At the DD-r2SCANH with spin-orbit coupling level, GeS2 [Fd-3m] shows a calculated VBM–CBM gap of 1.18 eV. As measured, GeS2 (amorphous, glass) has an optical gap of 3.2 eV (approximate).